At the r²SCAN level, Rb3CdH5 in I4/mcm (+2.4% biaxial strain in the (001) plane) shows a calculated VBM–CBM gap of 3.6 eV.
According to PET-OMAD-S (machine-learned potential), AuIn$_2$SbTe$_2$ in I$\bar{4}$m2, No. 119 (remark: without LO-TO splitting) has a highest phonon wavenumber at q = 0 (without LO–TO splitting) of 176 cm-1.
According to GGA-PBEsol, TiV$_2$MoO$_6$ in R3, No. 146 (+1.2% (11$\bar{2}$0) biaxial strain) has a net magnetization of 0.2 μB per atom.
According to HSE06+D3(BJ), Ba$_2$AsPS$_6$ in R3, No. 146 has a cell volume per atom of 25 Å^3/atom.